According to optPBE-vdW, the Ta1 W2 (001) surface (C2/m) (12.1 Å film) has a density of states within about 0.2 eV of the Fermi level of 0.684 states/eV per atom.
According to PBEsol, the C1 Nb2 Sb1 (11-20) surface (R-3m) (6.5 Å film) has a density of states within about 0.2 eV of the Fermi level of 0.889 states/eV per atom.
At the HSE06 level, the Al2 Cu1 Pd1 (110) surface (Fm-3m) (6.4 Å film) (remark: doubtful) shows a density of states within about 0.2 eV of the Fermi level of 0.294 states/eV per atom.
At the LDA+U level, O3 Ti1 W1 (C2/m) shows a density of states within about 0.2 eV of the Fermi level of 0.559 states/eV per atom.
At the HSE06 level, the Sc1 Si1 Zr1 (100) surface (P4/nmm) (12.0 Å film) shows a density of states within about 0.2 eV of the Fermi level of 0.596 states/eV per atom.
According to HSE06, the (100) surface of In5N2P2Sb (I-4m2) (7.8 Å film) has a density of states within about 0.2 eV of the Fermi level of 0.094 states/eV per atom.
According to LDA, Au6 In2 Sn1 (C2/m) has a density of states within about 0.2 eV of the Fermi level of 0.311 states/eV per atom.
At the r2SCAN level, a slab model of the (110) surface of Au1 Sn1 (about 15 Å thick, with Bi for the outermost Sn) shows a density of states within about 0.2 eV of the Fermi level of 0.383 states/eV per atom.
At the r2SCAN level, the Mn5 Ta4 V1 (101) surface (P4/mmm) (5.9 Å film) shows a density of states within about 0.2 eV of the Fermi level of 0.706 states/eV per atom.
At the r2SCAN level, the (010) surface of Sc2NiAs (Amm2) (9.1 Å film) shows a density of states within about 0.2 eV of the Fermi level of 0.832 states/eV per atom.
At the r2SCAN+D3(BJ) level, the Rh1 Sn1 Y2 (100) surface (P21/m) (11.6 Å film) shows a density of states within about 0.2 eV of the Fermi level of 0.678 states/eV per atom.
At the vdW-DF-C09 level, the Bi1 La3 S2 (11-20) surface (P-3m1) (4.3 Å film) (remark: doubtful) shows a density of states within about 0.2 eV of the Fermi level of 0.674 states/eV per atom.
At the r2SCAN level, the Cu5 La4 Y1 (110) surface (P4/mmm) (7.5 Å film) shows a density of states within about 0.2 eV of the Fermi level of 0.875 states/eV per atom.
According to LDA, the Sc4 Se1 Te4 (110) surface (C2/m) (7.5 Å film) has a density of states within about 0.2 eV of the Fermi level of 0.687 states/eV per atom.
According to r2SCAN, a slab model of the (10-10) surface of Ga1 La1 Ni2 (about 11 Å thick (on the ordered crystal's own axes), with Ce for the outermost La) has a density of states within about 0.2 eV of the Fermi level of 0.812 states/eV per atom, a spin polarisation near the Fermi level of 23.19 % and a largest spin moment on one atom of 0.613 μB.
At the r2SCAN level, Al2 Ge2 La1 (P-3m1) shows a density of states within about 0.2 eV of the Fermi level of 0.344 states/eV per atom.